Calculated properties

Ga$_2$Au$_2$Ba [I4/mmm, no. 139], +1.5% uniaxial strain along [001] / vdW-DF-C09 / density of states within about 0.2 eV of the Fermi energy 0.577 states/eV per atom
Al$_4$GaPdSc [P4/mmm, no. 123] / PBEsol / density of states within about 0.2 eV of the Fermi energy 0.305 states/eV per atom / Hill-averaged shear modulus G$_H$ 58.91 GPa / modulus of elasticity (Hill average) 147.9 GPa / C$_{11}$ 205.7 GPa / C$_{12}$ 30.33 GPa / C$_{13}$ 60.67 GPa
SiSn [P3m1, no. 156] / HSE06 / density of states within about 0.2 eV of the Fermi energy 0.146 states/eV per atom
AgSr$_4$ [Pm$\bar{3}$m, no. 221] / MS2 (remark: doubtful) / density of states within about 0.2 eV of the Fermi energy 1.098 states/eV per atom
AgNi$_2$Cr [P4/mmm, no. 123], at 2.5 GPa / r2SCAN+SOC / density of states within about 0.2 eV of the Fermi energy 0.836 states/eV per atom / average band velocity magnitude at E$_F$ 3.381 10⁵ m/s
CuYCaSi [F$\bar{4}$3m, no. 216] / WC / density of states within about 0.2 eV of the Fermi energy 0.428 states/eV per atom / average band velocity magnitude at E$_F$ 4.259 10⁵ m/s
TiSe$_2$ [P6$_3$mc, no. 186], +1.6% biaxial strain in the (0001) plane, other dimensions held / OFR2 / density of states within about 0.2 eV of the Fermi energy 0.281 states/eV per atom
SnIn$_2$Au$_2$Sb [P$\bar{4}$m2, no. 115] / HSE06 / density of states within about 0.2 eV of the Fermi energy 0.353 states/eV per atom
Rh$_2$LaB$_2$N [I4/mmm, no. 139] / r2SCAN-L / density of states within about 0.2 eV of the Fermi energy 0.170 states/eV per atom
CuNi$_2$Ru [P$\bar{6}$m2, no. 187] / HSE03 / density of states within about 0.2 eV of the Fermi energy 0.685 states/eV per atom / average band velocity magnitude at E$_F$ 4.860 10⁵ m/s
In$_3$Ag [P4/mmm, no. 123] / HSE06 (remark: doubtful) / density of states within about 0.2 eV of the Fermi energy 0.340 states/eV per atom
ZnAgGaPt [P4mm, no. 99] / HSE06 / density of states within about 0.2 eV of the Fermi energy 0.280 states/eV per atom / C$_{11}$ 173.0 GPa / C$_{12}$ 26.73 GPa / C$_{13}$ 69.83 GPa / C$_{33}$ 108.4 GPa / C$_{44}$ -19.47 GPa
Si$_3$Ge [Fm$\bar{3}$m, no. 225], on the lattice of Ga3Ge / LDA (remark: doubtful: the k-mesh, or the interpolation on it, may be too coarse) / density of states within about 0.2 eV of the Fermi energy 0.461 states/eV per atom / average band velocity magnitude at E$_F$ 13.65 10⁵ m/s
ThCr2Si2-type LaCo2Si2 [I4/mmm] / PBEsol / density of states within about 0.2 eV of the Fermi energy 0.751 states/eV per atom / directionally averaged bare plasma frequency 3.990 eV / unscreened plasma energy in the basal plane 3.232 eV / intraband plasma energy for polarisation parallel to the c axis 5.185 eV / product of resistivity and electron mean free path, averaged over directions 13.51 10⁻¹⁶ Ω m² / in-plane ρλ product 18.25 10⁻¹⁶ Ω m²
omega-Zr [P6/mmm] / PBEsol / density of states within about 0.2 eV of the Fermi energy 1.008 states/eV per atom / average band velocity magnitude at E$_F$ 3.317 10⁵ m/s
Y2Fe4Si3Ge [Amm2], +1.2% biaxial strain in the (001) plane / r²SCAN / density of states within about 0.2 eV of the Fermi energy 0.737 states/eV per atom / strain energy 3.754 meV per atom / average in-plane normal stress (+ tensile, − compressive) 3.397 GPa
Mo$_4$CrNb$_3$ [P4/mmm, no. 123], on the lattice of Nb3TiMo4 / AM05 / density of states within about 0.2 eV of the Fermi energy 0.592 states/eV per atom
Sc2Ni2Si [Immm] / PBEsol / density of states within about 0.2 eV of the Fermi energy 0.801 states/eV per atom / Hill-averaged shear modulus G$_H$ 47.72 GPa / modulus of elasticity (Hill average) 127.8 GPa / directionally averaged bare plasma frequency 4.274 eV / product of resistivity and electron mean free path, averaged over directions 10.42 10⁻¹⁶ Ω m² / Poisson's ratio (Hill) 0.339
Mo$_2$ZrCN$_2$ [I4mm, no. 107] / r²SCAN / density of states within about 0.2 eV of the Fermi energy 0.408 states/eV per atom / directionally averaged bare plasma frequency 5.571 eV / unscreened plasma energy in the basal plane 6.777 eV / intraband plasma energy for polarisation parallel to the c axis 1.120 eV / product of resistivity and electron mean free path, averaged over directions 9.219 10⁻¹⁶ Ω m² / in-plane ρλ product 6.271 10⁻¹⁶ Ω m²
InZnAuY [F$\bar{4}$3m, no. 216] / r²SCAN / density of states within about 0.2 eV of the Fermi energy 0.300 states/eV per atom / average band velocity magnitude at E$_F$ 10.02 10⁵ m/s / directionally averaged bare plasma frequency 6.177 eV / product of resistivity and electron mean free path, averaged over directions 13.38 10⁻¹⁶ Ω m²
TiS$_2$ [P6$_3$mc, no. 186] / LDA / density of states within about 0.2 eV of the Fermi energy 0.265 states/eV per atom
ZrTa$_5$ [Cmmm, no. 65] / HSE06 / density of states within about 0.2 eV of the Fermi energy 1.083 states/eV per atom / Hill-averaged shear modulus G$_H$ 57.19 GPa / modulus of elasticity (Hill average) 154.7 GPa / Poisson's ratio (Hill) 0.353 / v$_L$ (polycrystal) 4.145 km s⁻¹ / transverse wave speed c$_T$ in a polycrystalline solid 1.977 km s⁻¹
CaBaSi$_4$ [I$\bar{4}$m2, no. 119] / LDA / density of states within about 0.2 eV of the Fermi energy 0.286 states/eV per atom
L12 Rh$_3$Ta, +2.4% uniaxial strain along [001], other dimensions held / LDA / density of states within about 0.2 eV of the Fermi energy 0.539 states/eV per atom / average band velocity magnitude at E$_F$ 5.288 10⁵ m/s / strain energy 11.70 meV per atom / uniaxial normal stress (compression negative) 11.05 GPa
La4PAsSb2 [P2/m], -1% uniaxial strain along [001] / r²SCAN / density of states within about 0.2 eV of the Fermi energy 0.070 states/eV per atom / strain energy 0.820 meV per atom / uniaxial normal stress (compression negative) -0.816 GPa
AgY$_2$Cd [P4/mmm, no. 123], +1.2% biaxial strain in the (001) plane / optB86b-vdW / density of states within about 0.2 eV of the Fermi energy 0.966 states/eV per atom / average band velocity magnitude at E$_F$ 2.896 10⁵ m/s / strain energy 1.593 meV per atom / average in-plane normal stress (+ tensile, − compressive) 1.050 GPa
3R-TaS$_2$, -1% biaxial strain in the (0001) plane / HSE06+D3(BJ) / density of states within about 0.2 eV of the Fermi energy 0.573 states/eV per atom / average band velocity magnitude at E$_F$ 3.556 10⁵ m/s / strain energy 3.536 meV per atom / average in-plane normal stress (+ tensile, − compressive) -3.163 GPa
CrGe$_2$ [I4/mmm, no. 139], on the lattice of CrSi2 / LAK / density of states within about 0.2 eV of the Fermi energy 0.091 states/eV per atom
AlB2 [P6/mmm], +2.4% uniaxial strain along [11-20], other dimensions held / SCAN / density of states within about 0.2 eV of the Fermi energy 0.124 states/eV per atom / strain energy 7.774 meV per atom / uniaxial normal stress (compression negative) 13.01 GPa
CuCo$_7$ [Fm$\bar{3}$m, no. 225] / LDA / density of states within about 0.2 eV of the Fermi energy 1.214 states/eV per atom / degree of spin polarisation around E$_F$ -59.39 % / largest on-site spin moment 1.534 Bohr magnetons
GaInZnGeN$_4$ [Pm, no. 6] / optB88-vdW / density of states within about 0.2 eV of the Fermi energy 0.024 states/eV per atom
CaZn2Al2 [I4/mmm] / r²SCAN / density of states within about 0.2 eV of the Fermi energy 0.331 states/eV per atom / directionally averaged bare plasma frequency 6.323 eV / unscreened plasma energy in the basal plane 6.468 eV / intraband plasma energy for polarisation parallel to the c axis 6.023 eV / product of resistivity and electron mean free path, averaged over directions 11.97 10⁻¹⁶ Ω m² / in-plane ρλ product 11.68 10⁻¹⁶ Ω m²